DFT results

| Formula | Symmetry | System | Method | Remark | Result |
|---|---|---|---|---|---|
| CsGeB3O7 | No. 33 | - | r2SCAN | - | theoretical density 3.51 g/cc; formation energy ΔEcp relative to the most competing phases -4 meV per atom; cohesive energy of the solid 5.99 eV atom⁻¹ |
| LiTbO2 | No. 62 | - | HSE06 | 4f levels left out | theoretical min. direct gap 6.24 eV |
| β-GaO(OH) | No. 31 | (010) face | r2SCAN | - | E_surf 0.71 J/m² |
| ScCu3Al2 | No. 164 | - | r2SCAN | - | enthalpy of formation -0.32 eV atom⁻¹ |
| GaTi8N4 | I4/m | (130) surface | r2SCAN | - | E_surf 2.24 J/m² |
| MgZn2-type ScTc2 | - | - | r2SCAN | - | width of the hyperbolic energy window 0.00 eV; chroma in the L*a*b* color space 5; L* 83.7; CIE a* 2; CIE b* 5; lowest principal plasma energy 4.33 eV |
| TiFe2B4 | Immm | - | r2SCAN | the magnetic order is undecided | maximum local magnetic moment 2.26 Bohr magnetons; net magnetization 0.89 T; modulus of the electron spin polarization P(EF) 9 %; E(lowest non-FM order) − E(FM) 4 meV per magnetic atom |
| SrBON | No. 167 | - | HSE06 | - | theoretical min. direct gap 4.81 eV; theoretical SOC-corrected band gap 4.77 eV |
| Al2(CN2)3 | No. 167 | - | BSE on r2SCAN | - | N K-edge linear dichroism 3.34 Mb; BSE depth of the lowest-energy N K-edge XAS peak below the CBM 2.3 eV |
| Ti2GaN MAX phase | - | - | r2SCAN | - | theoretical bandgap energy 0.00 eV |
| ZrOSe | P213 | - | an optimally tuned hybrid (PBE-based, with a spin-orbit correction) | - | theoretical Eg^dir − Eg (optimally tuned hybrid) 0.70 eV |
| In11Se16 (001) | No. 115 | - | r2SCAN | - | workfunction 4.63 eV |